Computed values

1. tribarium diphosphide (Ba₃P₂) (P3̄m1): r2SCAN meta-GGA minimum optical phonon frequency ω_min at the Γ point (imaginary modes negative) 69.60 cm-1
2. CN₂OS₂ (P2₁2₁2₁), external pressure of 4 GPa: r²SCAN+D3(BJ) minimum optical phonon frequency ω_min at the Γ point (imaginary modes negative) 66.42 cm-1
3. copper indium oxide (CuInO₂) (R3̄m), keeping the CuTlO₂ lattice: r2SCAN meta-GGA minimum optical phonon frequency ω_min at the Γ point (imaginary modes negative) 121.5 cm-1
4. Zr₆ZnAg (Pm3̄): MACE-MPA-0 (machine-learned potential) minimum optical phonon frequency ω_min at the Γ point (imaginary modes negative) 72.43 cm-1
5. MgBi₂O₆ (C2/m): SevenNet-l3i5 (machine-learned potential) minimum optical phonon frequency ω_min at the Γ point (imaginary modes negative) -143.4 cm-1
6. lead monotelluride (PbTe) (P6₃/mmc), under biaxial strain of -1.2% in the (112̄0) plane: GFN1-xTB (tight binding) minimum optical phonon frequency ω_min at the Γ point (imaginary modes negative) 58.48 cm-1
7. Na₂CsNbO₄ (I4̄2m): GAM minimum optical phonon frequency ω_min at the Γ point (imaginary modes negative) 89.70 cm-1, average high-frequency dielectric constant 2.830, direction-averaged n(0) 1.682, optical anisotropy Δn (ne − no) 0.008
8. Hf2TaCu (P4/mmm): optPBE-vdW minimum optical phonon frequency ω_min at the Γ point (imaginary modes negative) 84.16 cm-1